Computed values

LC-ωPBE-D3(BJ)/SMD//B3LYP-D4 predicts that the aqueous cleavage of the Ge-O bond of GeH2(GeH3)-OH (a cluster model of germanium) by water (3 further explicit waters, in pure water, associative path) (remark: this method missed its lab check; the change with temperature is unreliable) has a common logarithm of the transition-state theory (TST) rate per bond per second in pure water at 80 °C of -3.4 and a common logarithm of the transition-state theory (TST) rate per bond per second in pure water at 160 °C of -1.8.
PBE0-D3(BJ)/SMD//B3LYP-D4 predicts that Hf-O bond scission by aqueous OH⁻ in Hf(OSiH3)2(OH)-OSiH3 (a model cluster for Hf silicate) (3 further explicit waters, etchant at 1 mol/L, hydrolysis) (remark: this method missed its lab check; the change with temperature is unreliable; the metal has fewer neighbors than in many solids, so may react far more easily than its film; the metal may hold too few waters; ωB97M-V's barriers on metals are below measured ones; forms with a further bridge, which can be much lower, were left out) has a per-bond log10 TST rate (rate in s⁻¹) for 1 M etchant at T = 80 °C of 4.7.
r²SCAN-D4/SMD//B3LYP-D4 gives the aqueous cleavage of the Si-N bond of Si(NH2)2-NH in the ring Si(NH2)2NH(SiH2NH)3 (a cluster model of silicon nitride) by HF with H3O⁺ (3 further explicit waters, etchant at 1 mol/L, its parts already together, associative path) (remark: this method missed its lab check; the change with temperature is unreliable; another path, with a much lower barrier, may be taken instead; ωB97M-V's Si-N barriers are far below those from measured etch rates) a decadic logarithm of the Eyring–Polanyi rate per bond in s⁻¹ at 80 °C with the pre-formed etchant complex at 1 mol dm⁻³ of 6.8.
r²SCAN-D4/SMD//B3LYP-D4 gives the aqueous cleavage of the Si-Ge bond of SiH3-GeH3 (a cluster model of SiGe) by acid hydrolysis with H3O⁺ (3 further explicit waters, etchant at 1 mol/L, direct path with no adduct) (remark: this method missed its lab check; the change with temperature is unreliable; probably too high, as the hydronium must stay beside the bond; ωB97M-V's barriers for Ge and SiGe are far above those from measured etch rates) a per-bond log10 TST rate (rate in s⁻¹) for 1 M etchant at T = 80 °C of -10.6 and a per-bond log10 TST rate (rate in s⁻¹) for 1 M etchant at T = 160 °C of -8.0.
ωB97M-V/C-PCM//B3LYP-D4 gives the aqueous oxidation of the Ge-Si bond of GeH2-Si on an edge of a ten-atom cage cut from silicon and capped with H, as on a (100) face, with Si elsewhere (a cluster model of SiGe) by H2O2 (3 further explicit waters, etchant at 1 mol/L, multistep oxidation) (remark: this method missed its lab check; the change with temperature is unreliable; ωB97M-V's barriers for Ge and SiGe are far above those from measured etch rates) a per-bond log10 TST rate (rate in s⁻¹) for 1 M etchant at T = 80 °C of -10.0.
r²SCAN-D4/SMD//B3LYP-D4 gives the reaction in which H2O2 keeps its own O–O bond while splitting the Zr–O bond of Zr(OH)3–OSi(OH)3 (a cluster model of zirconium silicate) in water (3 further explicit waters, etchant at 1 mol/L, a path on which the metal first binds the new group) (remark: this method missed its lab check; the change with temperature is unreliable; the metal has fewer neighbors than in many solids, so may react far more easily than its film; the metal may hold too few waters; ωB97M-V's barriers on metals are below measured ones; forms with a further bridge, which can be much lower, were left out) a per-bond log10 TST rate (rate in s⁻¹) for 1 M etchant at T = 80 °C of 5.5.
ωB97M-V/C-PCM//B3LYP-D4 gives OH⁻ attack on a Ti(OH)3-OTi(OH)3 cluster representing TiO2 with Ti–O bond rupture in aqueous medium (4 further explicit waters, etchant at 1 mol/L, hydrolysis) (remark: this method missed its lab check; the change with temperature is unreliable; the metal has fewer neighbors than in many solids, so may react far more easily than its film; the metal may hold too few waters; ωB97M-V's barriers on metals are below measured ones; forms with a further bridge, which can be much lower, were left out) a per-bond log10 TST rate (rate in s⁻¹) for 1 M etchant at T = 80 °C of 7.3.
PBE0-D3(BJ)/SMD//B3LYP-D4 gives H2PO4⁻ attack on a Sn(OH)3-OSn(OH)3 cluster representing SnO2 with Sn–O bond rupture in aqueous medium (3 further explicit waters, etchant at 1 mol/L, a path on which the metal first binds the new group) (remark: this method missed its lab check; rough, as its top isn't a saddle; the metal has fewer neighbors than in many solids, so may react far more easily than its film; the metal may hold too few waters; ωB97M-V's barriers on metals are below measured ones; forms with a further bridge, which can be much lower, were left out) a per-bond log10 TST rate (rate in s⁻¹) for 1 M etchant at T = 25 °C of 6.5.
PBE0-D3(BJ)/SMD//B3LYP-D4 gives the Sn(OH)3-NHSn(OH)3 + H2O2 reaction (aq, Sn–N cleavage, O–O retained, cluster model of oxidized Sn nitride surface) (3 further explicit waters, etchant at 1 mol/L, a path on which the metal first binds the new group) (remark: this method missed its lab check; the change with temperature is unreliable; the metal has fewer neighbors than in many solids, so may react far more easily than its film; the metal may hold too few waters; ωB97M-V's barriers on metals are below measured ones; forms with a further bridge, which can be much lower, were left out) a per-bond log10 TST rate (rate in s⁻¹) for 1 M etchant at T = 80 °C of 3.5.
DLPNO-CCSD(T)/CBS//B3LYP-D4 plus ωB97M-V/SMD solvation gives the aqueous cleavage of the Si-H bond of SiH2(CH3)-H (a cluster model of hydrogen-rich SiC or SiCO) by water (3 further explicit waters, in pure water, direct path with no adduct) (remark: this method missed its lab check; the change with temperature is unreliable) a common logarithm of the transition-state theory (TST) rate per bond per second in pure water at 80 °C of -11.1 and a common logarithm of the transition-state theory (TST) rate per bond per second in pure water at 160 °C of -8.1.
PBE0-D3(BJ)/SMD//B3LYP-D4 predicts that the reaction of GaCl2(H2O)–NHGa(OH)2(H2O) (model compound for GaN) with HF and the H3O⁺ ion that cleaves the Ga–N linkage in water (3 further explicit waters, etchant at 1 mol/L, its parts already together, a path on which the metal first binds the new group) (remark: this method missed its lab check; the change with temperature is unreliable; the metal has fewer neighbors than in many solids, so may react far more easily than its film; the metal may hold too few waters; ωB97M-V's barriers on metals are below measured ones; forms with a further bridge, which can be much lower, were left out) has a decadic logarithm of the Eyring–Polanyi rate per bond in s⁻¹ at 80 °C with the pre-formed etchant complex at 1 mol dm⁻³ of 2.6.
r²SCAN-D4/SMD//B3LYP-D4 predicts that the reaction SiH(SiH3)2-SiH3 + H2O (Si-Si cleavage, aqueous, Si cluster model) (no further explicit waters, etchant at 1 mol/L, direct path with no adduct) (remark: this method missed its lab check; the change with temperature is unreliable) has a common logarithm of the transition-state theory (TST) rate per bond per second in pure water at 80 °C of -14.5 and a common logarithm of the transition-state theory (TST) rate per bond per second in pure water at 160 °C of -10.2.
ωB97M-V/C-PCM//B3LYP-D4 gives the cleavage of the Si–O bond in the Ti silicate model cluster Si(OH)3-OTi(OH)3 by aqueous HF2⁻ (3 further explicit waters, etchant at 1 mol/L, associative path) (remark: this method missed its lab check; the change with temperature is unreliable; the metal has fewer neighbors than in many solids, so may react far more easily than its film; the metal may hold too few waters; forms with a further bridge, which can be much lower, were left out) a per-bond log10 TST rate (rate in s⁻¹) for 1 M etchant at T = 80 °C of 7.5.
r²SCAN-D4/SMD//B3LYP-D4 predicts that the aqueous cleavage of the Si-O bond of Si(CH3)2-O in the ring Si(CH3)2O(SiH2O)3 (a cluster model of a low-k organosilicate) by F⁻ (3 further explicit waters, etchant at 1 mol/L, associative path) (remark: this method missed its lab check; the change with temperature is unreliable) has a per-bond log10 TST rate (rate in s⁻¹) for 1 M etchant at T = 80 °C of -0.1.
ωB97M-V/C-PCM//B3LYP-D4 gives the reaction SiH(SiH3)2-SiH3 + OH⁻ (Si-Si cleavage, aqueous, Si cluster model) (1 further explicit water, etchant at 1 mol/L, associative path) (remark: this method missed its lab check; the change with temperature is unreliable; with so few waters the barrier may be far off) a per-bond log10 TST rate (rate in s⁻¹) for 1 M etchant at T = 80 °C of 7.0.
PBE0-D3(BJ)/SMD//B3LYP-D4 predicts that Si–Si bond oxidation in Si(SiH3)(OH)2-SiH3 (Si cluster model) by aqueous HO2⁻ (no further explicit waters, etchant at 1 mol/L, multistep oxidation) (remark: this method missed its lab check; the change with temperature is unreliable; with so few waters the barrier may be far off) has a per-bond log10 TST rate (rate in s⁻¹) for 1 M etchant at T = 80 °C of 7.7.
LC-ωPBE-D3(BJ)/SMD//B3LYP-D4 gives HF-induced splitting of ScCl2(H2O)-NHSc(OH)2(H2O) (ScN model cluster) at its Sc–N bond under aqueous conditions (3 further explicit waters, etchant at 1 mol/L, a path on which the metal first binds the new group) (remark: this method missed its lab check; the change with temperature is unreliable; the metal has fewer neighbors than in many solids, so may react far more easily than its film; the metal may hold too few waters; ωB97M-V's barriers on metals are below measured ones; forms with a further bridge, which can be much lower, were left out) a per-bond log10 TST rate (rate in s⁻¹) for 1 M etchant at T = 80 °C of 3.1.